[r2SCAN] BaGa3(10-11) slab (space group No. 194), 10.9 Å film: surface formation energy = 0.56 J m⁻²